r²SCAN gives wz-GaN:Mg,Mo with 6.25% Mg and 2.08% Mo as percentages of all cation sites (fully relaxed, one Ga44Mg3MoN48 SQS, uniform switching through the layered hexagonal (P6_3/mmc) structure) (remark: the same calculation in r2SCAN+rVV10 missed its lab check; real films switch at far lower fields) an E_c,int from the path's maximum slope, forward direction of 35.6 MV/cm and a backward intrinsic coercive field (maximum-slope estimate from the switching path) of 36.4 MV/cm.
optB86b-vdW on r2SCAN geometries predicts that the Zr_Al defect in Ni2Al3 [P-3m1] (most favorable crystallographically distinct site, rich conditions limited only by the pure elements or spontaneous vacancies, no other intermetallics or compounds included) (remark: not checked against measurements) has a defect formation energy of dissolved Zr, Ni-rich chemical potentials, bulk Zr reference of 0.10 eV and a defect formation energy of dissolved Zr, Al-rich chemical potentials, bulk Zr reference of 1.13 eV.